Simulation summary

We ran transition-state theory on HSE06-D3(BJ)//r2SCAN+rVV10 on the reaction N-H* + Ru(tmm)(CO)3 → N-Ru(CO)3(tmm·H)* (Ru(tmm)(CO)3 = tricarbonyl(trimethylenemethane)ruthenium) at a full inhibitor layer of pivalic acid (bound by tBuCOOH + NH2* → C5H9O2* + NH3; 3.4 per nm²), less one molecule per cell, on amorphous Si3N4 with 4.3 NH2 and 4.3 NH per nm² (1.16 nm² cell, gas at 10 Pa) (remark: not checked against measurements; from a constrained structure, not a true saddle; its edge-sharing tetrahedra may be unusually reactive; one patch of a glass that a learned potential made; the slab has a lower form; with estimated vibrations) and found that its log10 k<sub>fwd</sub> (k<sub>fwd</sub> in s⁻¹, adsorbed reactant) at 250 °C is -8.0. We ran transition-state theory on ωB97M-V//r2SCAN+rVV10 on the reaction O-H* + HfCl4 → O-HfCl3* + HCl at a full inhibitor layer of 2,2,6,6-tetramethyl-3,5-heptanedione (enol) (bound by Hthd + OH* → C11H19O2* + H2O; 1.7 per nm²) on amorphous HfO<sub>2</sub> film surface with an areal OH density of 6.7/nm² (1.19 nm² supercell, gas pressure 10 Pa) (remark: not checked against measurements; a surface atom is drawn up, over an unknown barrier; an unconfirmed saddle; one patch of a glass that a learned potential made; with estimated vibrations) and found that its log10 k<sub>fwd</sub> (k<sub>fwd</sub> in s⁻¹, adsorbed reactant) at 250 °C is 3.0. When the reaction Ru(cymene)(chd·H)* + H2 → RuH(cymene)(chd·H)* + H* (with that H on an atom that held the fragment) on methylated amorphous SiO2 (a model of SiOCH), with 2.8 Si-CH3 and 1.4 OH per nm², carrying the product of O-H* + Ru(cymene)(chd) → O-Ru(cymene)(chd·H)* (1.45 nm² supercell, gas pressure 10 Pa) is calculated with transition-state theory on HSE06-D3(BJ)//r2SCAN+rVV10 (remark: not checked against measurements; a lower path may exist; one patch of a glass that a learned potential made; the slab may have a lower form; with estimated vibrations), the log10 k<sub>fwd</sub> (k<sub>fwd</sub> in s⁻¹, adsorbed reactant) at 250 °C is 1.2. We ran transition-state theory on ωB97M-V//r2SCAN+rVV10 on the reaction Ru(tmm)(CO)3 → Ru(tmm)(CO)2* + CO (Ru(tmm)(CO)3 = tricarbonyl(trimethylenemethane)ruthenium) at a full inhibitor layer of butylphosphonic acid (bound by BuPO3H2 + OH* → PC4H10O3* + H2O; 5.4 per nm²), less one molecule per cell, on amorphous Al2O3 with 7.2 OH per nm² (1.11 nm² cell, gas at 10 Pa) (remark: not checked against measurements; a structure isn't fully relaxed; from a constrained structure, not a true saddle; one patch of a glass that a learned potential made; other bonds change too; the reference layer relaxed to a lower form; the slab has a lower form; with estimated vibrations) and found that its log10 k<sub>fwd</sub> (k<sub>fwd</sub> in s⁻¹, adsorbed reactant) at 250 °C is -47.2. When the reaction [CHO2]* + HfCl4 → Cl* + [CHO2]HfCl3* at a full inhibitor layer of HCOOH (bound by HCOOH → CHO2* + ½ H2; 7.4 per nm²) on clean tungsten (110) surface (1.48 nm² supercell, gas pressure 10 Pa) is calculated with transition-state theory on optB88-vdW//r2SCAN+rVV10 (remark: not checked against measurements; from a constrained structure, not a true saddle; with estimated vibrations), the log10 k<sub>fwd</sub> (k<sub>fwd</sub> in s⁻¹, adsorbed reactant) at 250 °C is -8.1. When the reaction [C4H9S]* + Hf(NMe2)4 → NMe2* + [C4H9S]Hf(NMe2)3* (Hf(NMe2)4 = tetrakis(dimethylamido)hafnium) at a full inhibitor layer of diethyl sulfide (bound by Et2S → C4H9S* + ½ H2; 2.7 per nm²), less one molecule per cell, on clean copper (111) surface (1.48 nm² supercell, gas pressure 10 Pa) is calculated with transition-state theory on rev-vdW-DF2//r2SCAN+rVV10 (remark: not checked against measurements; with estimated vibrations), the log10 k<sub>fwd</sub> (k<sub>fwd</sub> in s⁻¹, adsorbed reactant) at 250 °C is -7.3. When the reaction [C5H9O2]* + HfCp(NMe2)3 → NMe2* + [C5H9O2]Hf(C5H5)(NMe2)2* (HfCp(NMe2)3 = (cyclopentadienyl)tris(dimethylamido)hafnium) at a full inhibitor layer of pivalic acid (bound by tBuCOOH → C5H9O2* + ½ H2; 3.8 per nm²) on clean ruthenium (0001) surface (1.57 nm² supercell, gas pressure 10 Pa) is calculated with transition-state theory on rev-vdW-DF2//r2SCAN+rVV10 (remark: not checked against measurements; from a constrained structure, not a true saddle; its electronic state is in doubt; with estimated vibrations), the log10 k<sub>fwd</sub> (k<sub>fwd</sub> in s⁻¹, adsorbed reactant) at 250 °C is -34.7. We ran transition-state theory on optB88-vdW//r2SCAN+rVV10 on the reaction [C2H2N3]* + Ru(EtCp)2 → EtCp* + [C2H2N3]Ru(EtCp)* (Ru(EtCp)2 = bis(ethylcyclopentadienyl)ruthenium) at a full inhibitor layer of 1,2,4-triazole (bound by triazole → C2H2N3* + ½ H2; 5.6 per nm²) on clean TiN(100) (1.78 nm² supercell, gas pressure 10 Pa) (remark: not checked against measurements; from a constrained structure, not a true saddle; with estimated vibrations) and found that its log10 k<sub>fwd</sub> (k<sub>fwd</sub> in s⁻¹, adsorbed reactant) at 250 °C is -72.5. We ran transition-state theory on rev-vdW-DF2//r2SCAN+rVV10 on the reaction O-[C3H9Si]* + MoO2Cl2 → O-MoOCl2(O[C3H9Si])* at a full inhibitor layer of (dimethylamino)trimethylsilane (bound by SiMe3(NMe2) + H* → SiC3H9* + C2H7N; 3.4 per nm²), less one molecule per cell, on Si(100)-(2×1), with one OH and one H on each dimer, and every OH on the same side of the row (1.18 nm² cell, gas at 10 Pa) (remark: not checked against measurements; with estimated vibrations) and found that its log10 k<sub>fwd</sub> (k<sub>fwd</sub> in s⁻¹, adsorbed reactant) at 400 °C is 1.8. When the reaction [C5H13O2Si]* + HfCl4 → Cl* + [C5H13O2Si]HfCl3* at a full inhibitor layer of trimethoxy(propyl)silane (bound by Si(nPr)(OMe)3 + H* → SiC5H13O2* + CH4O; 2.3 per nm²), less one molecule per cell, on monoclinic ZrO<sub>2</sub>(-111), hydroxylated (4.5 bridging OH per nm²) (1.33 nm² supercell, gas pressure 10 Pa) is calculated with transition-state theory on HSE06-D3(BJ)//r2SCAN+rVV10 (remark: not checked against measurements; with estimated vibrations), the log10 k<sub>fwd</sub> (k<sub>fwd</sub> in s⁻¹, adsorbed reactant) at 250 °C is -20.4. We ran transition-state theory on optB88-vdW//r2SCAN+rVV10 on the reaction TaCl5 → TaCl4* + Cl* at a full inhibitor layer of butanethiol (bound by BuSH → C4H9S* + ½ H2; 5.9 per nm²) on bare Mo(110) (1.54 nm² cell, gas at 10 Pa) (remark: not checked against measurements; from a constrained structure, not a true saddle; its electronic state is in doubt; the inhibitors move aside, over an unknown barrier; the top may be a constrained point on the way into the layer; with estimated vibrations) and found that its log10 k<sub>fwd</sub> (k<sub>fwd</sub> in s⁻¹, adsorbed reactant) at 400 °C is -13.3. When the reaction [C6H5N]H* + Hf(NMe2)4 → [C6H5N]Hf(NMe2)3* + HNMe2 (Hf(NMe2)4 = tetrakis(dimethylamido)hafnium) at a full inhibitor layer of aniline (bound by aniline → C6H6N* + ½ H2; 2.0 per nm²) on clean cobalt (0001) surface (1.47 nm² supercell, gas pressure 10 Pa) is calculated with transition-state theory on rev-vdW-DF2//r2SCAN+rVV10 (remark: not checked against measurements; an unconfirmed saddle; with estimated vibrations), the log10 k<sub>fwd</sub> (k<sub>fwd</sub> in s⁻¹, adsorbed reactant) at 250 °C is 1.5. We ran transition-state theory on HSE06-D3(BJ)//r2SCAN+rVV10 on the reaction O-H* + MoOF4 → O-MoF4(OH)* on wurtzite CoO(0001) with 5.7 bridging OH per nm² (a model of cobalt's native oxide) (1.40 nm² cell, gas at 10 Pa) (remark: r2SCAN+rVV10 missed its lab check on sticking probabilities; a higher saddle may lie on the way; includes a rearrangement of the surface; other bonds change too; with estimated vibrations) and found that its log10 k<sub>fwd</sub> (k<sub>fwd</sub> in s⁻¹, adsorbed reactant) at 250 °C is -1.7. When the reaction O-H* + HfCp2Me2 → O-Hf(C5H5)Me2* + CpH (HfCp2Me2 = bis(cyclopentadienyl)dimethylhafnium) on amorphous WO3 with 4.1 OH per nm² (a model of tungsten's native oxide) (1.46 nm² cell, gas at 10 Pa) is calculated with transition-state theory on rev-vdW-DF2//r2SCAN+rVV10 (remark: this method missed its lab check on sticking probabilities; a higher saddle may lie on the way; an unconfirmed saddle; one patch of a glass that a learned potential made; with estimated vibrations), the log10 k<sub>fwd</sub> (k<sub>fwd</sub> in s⁻¹, adsorbed reactant) at 250 °C is 1.4. We ran transition-state theory on ωB97M-V//r2SCAN+rVV10 on the reaction [C4H9S]* + HfCl4 → Cl* + [C4H9S]HfCl3 at a full inhibitor layer of butanethiol (bound by BuSH + OH* → C4H9S* + H2O; 3.1 per nm²) on amorphous Ta<sub>2</sub>O<sub>5</sub> film surface with an areal OH density of 4.7/nm² (1.27 nm² supercell, gas pressure 10 Pa) (remark: not checked against measurements; a lower path may exist; from a constrained structure, not a true saddle; one patch of a glass that a learned potential made; the products lie above the transition state; the slab has a lower form; the top may be a constrained point on the way into the layer; with estimated vibrations) and found that its log10 k<sub>fwd</sub> (k<sub>fwd</sub> in s⁻¹, adsorbed reactant) at 250 °C is 0.4.